Calculated properties

We ran GLLB-SC on orthorhombic SnO (Cmce) (at 6 GPa) and found that its hole effective mass (harmonic mean over directions) is 0.872 m0.